a free-standing (110) film of 8 cation layers cut from polar orthorhombic (Pca21) ZrO2, polar axis c, with 5 H2O taken up on each face per 37 Å² cell | r2SCAN on r2SCAN+rVV10 geometries (remark: not checked against measurements) | ΔE vs. bulk m-phase (P21/c) and free H₂O at 0 K -209.4 meV per cation | total energy of the corresponding bulk phase relative to the bulk m-phase (P21/c) 50.0 meV per cation
free-standing (112) slab of tetragonal (P42/nmc) HfO₂ with 8 cation layers, planes indexed using lattice constants 3.6, 3.6, 5.2 Å, after adsorption of 3 H₂O on each face of the 36 Å² cell | r2SCAN on r2SCAN+rVV10 geometries (remark: not checked against measurements; it may have no barrier to the lower form; only metastable) | ΔE vs. bulk m-phase (P21/c) and free H₂O at 0 K 80.3 meV per cation
m-Hf₀.₅Zr₀.₅O₂ (110) slab in vacuum (P21/c, 8 cation layers), alternating planes of hafnium and zirconium, uptake of 3 H₂O per 38 Å² cell on each face | one-shot HSE06 on r2SCAN+rVV10 orbitals and geometries (remark: not checked against measurements) | ΔE vs. bulk m-phase (P21/c) and free H₂O at 0 K -62.2 meV per cation | total energy of the corresponding bulk phase relative to the bulk m-phase (P21/c) 0.1 meV per cation